Calculated properties

TS of the ligand exchange ReF6(g) + SiH2Cl2(g) → ReHF5(g) + SiHCl2F(g), along the doublet reaction coordinate by ωB97X-D3(BJ) → absolute frequency of the imaginary mode 118 cm⁻¹, Re–Si bond length (additional bond between the reactants) 3.07 angstrom, Re-Si Mayer bond order (extra bond between the reactants) 0.17, total Hirshfeld charge of the reactant 1 fragment -0.13 e, net spin population (α − β) on the first reactant moiety 1.00
Si(100)-(2×1) surface with all dimers doubly occupied by Br (one per dimer atom), one impact of a neutral 50 eV Ar atom, normal incidence at 0 K, aimed 0.1 Å off the highest Si, the path missing an Br 2.1 Å above the top by 0.77 Å and a top-level Si by 0.10 Å by r²SCAN molecular dynamics (remark: not checked against measurements; one trajectory, not a mean) → rotational and vibrational kinetic energy of the SiBr ejected from the front (as it comes clear) 0.68 eV
bixbyite yttrium oxide, Al_Y, Y site, CN = 6 (O), d_avg = 2.28 Å, M = 0 μB (q = 0), 1 μB (q = -1) by DFT-HSE06 → ΔQ (0/-1) 2.73 amu^½ Å, largest single-atom relaxation between charge states 0 and -1 0.14 angstrom
V_As near the Al2O3/As-terminated In0.5Ga0.5As(001) interface, 9.7 Å into the In0.5Ga0.5As from interface 1, the upper As-terminated (001) face of In0.5Ga0.5As against Al2O3, site bonded to 2 Ga + 2 In by DFT-HSE06 (remark: one site in one model; one charge is only metastable; not converged with the cell's size; this method missed its lab check; includes rebonding) → Franck–Condon (vertical) charge transition level, 0 → -1, above the In0.5Ga0.5As valence band edge 0.97 eV, reorganization energy in the final charge state, q = 0 → -1 0.31 eV, Franck–Condon (vertical) charge transition level, -1 → 0, above the In0.5Ga0.5As valence band edge 0.40 eV, reorganization energy in the final charge state, q = -1 → 0 0.26 eV, ΔQ (0/-1) 6.8 amu^½ Å
amorphous ZrO2 on amorphous Al2O3, O atom (bonded to 3 Al at 1.81 to 1.83 Å; 2.4 Å from the defect's centre; 3.9 Å into the amorphous Al2O3 from the other interface) at an O vacancy (charge 0; 5.2 Å into the amorphous Al2O3 from the interface) in a stack by HSE06 ΔSCF (remark: atoms' shifts narrowly missed their lab check; one small model of the interface) → O 1s BE shift vs. the same atom without the defect 0.23 eV
monoclinic gallium oxide, Fe_Ga–Sn_Ga center, charge +1, spin 5/2, on the Ga site with 6 O at a mean 2.00 Å and the Ga site with 6 O at a mean 2.00 Å, about C1 symmetry, nucleus: O with 3 Ga at 1.87 to 2.08 Å and 1 Fe at 2.12 Å, 2.12 Å from the atom with the most spin by r²SCAN on HSE06 geometries (remark: in a test radical the isotropic part was over 25% off the all-electron value) → ¹⁷O isotropic hyperfine coupling constant -10.9 MHz, anisotropic part b of the ¹⁷O hyperfine interaction (A∥ = a_iso + 2b) -2.78 MHz
amorphous In-Ga oxide (In:Ga = 1:5), O atom (bonded to 3 Ga at 1.85 to 1.91 Å) (the lower in coupling of 2 such), defect-free, quenched sample 5 by r²SCAN with semicore states (remark: such values missed their lab check; a learned potential made the glass) → ¹⁷O quadrupole coupling C_Q (eQV_zz/h) 5.88 MHz
NH2/NH-terminated β-Si3N4(0001) with 6.0 NH2 nm⁻² and 6.0 NH nm⁻², surface N atom (bonded to H and Si, and to V of the adsorbate; donating an H bond to N; level with the adsorbate-free surface's top heavy atom) beside the adsorbed product of the step N-H* + VOCl3 → N-VOCl2* + HCl, surface concentration Γ = 0.67 nm⁻² by HSE06 ΔSCF on r²SCAN+rVV10 geometries (remark: its lab check passed, but had no case like this; the product may have lower forms; less sure, as electrons probably drifted into a level that the hole pulls down) → N 1s core ionization energy (relative to the vacuum level of the surface with no adsorbate, calibrated using one experimental peak) 401.77 eV, ΔBE(N 1s) vs. the substrate peak 1.33 eV
HZO (HfZrO4) (Pc), Sb_Hf, overall spin moment 1 μB when the defect charge is 0, 0 μB when it is -1 by DFT-r2SCAN (remark: one charge is never the lowest (negative U); the host also self-traps holes; such barriers missed their lab check, and real ones can be far lower) → classical h⁺ capture barrier (CCD curve crossing, q_initial = -1) 0.45 eV, non-radiative hole-capture barrier by Marcus theory, starting from charge state -1 0.33 eV
α-Al2O3 (surface orientation (0001), no adsorbates), ordered monolayer of the carboxylic acid C7HF5O2 (R-COOH → RCOO* + H*, R = pentafluorophenyl, H* on a surface anion), 2-molecule cell, 2.04 molecules/nm² by rev-vdW-DF2 (remark: this kind of calculation missed its lab check; such tilts were far too large; a surface atom has sunk, which raises the work function, and another form may be as low) → mean polar angle of the tail axes w.r.t. the surface normal 65.5 °
non-crystalline In-Ga oxide of metal composition In:Ga = 1:2, Ga atom (bonded to 5 O; 3.50 Å from the defect) at an O vacancy holding one H (charge +1; as H on metal; the missing O was bonded to 2 In and 2 Ga; nearest metals Ga at 1.9 Å, In at 2.1 Å, In at 2.3 Å, Ga at 2.5 Å and Ga at 3.7 Å) by LAK on r²SCAN geometries (remark: such values missed their lab check; a learned potential made the glass; the structure isn't a minimum in HSE06) → C_Q(⁷¹Ga) -16.3 MHz
W at the Ir(111)/TaN(0001) coincidence interface with Ta-terminated WC-type TaN, Γ = 1/1.02 atoms/nm², 16:13 interface supercell, twisted by 13.9°, TaN lattice strained 2.7% and 2.7% by DFT-r2SCAN (remark: not checked against measurements; an idealized interface, with no sites tried inside the TaN; the host has moments that may be an artifact; the conductor would break within itself first) → free-surface segregation energy of a solute from a substitutional site in bulk Ir to the Ir fracture surface (negative if bound) -0.24 eV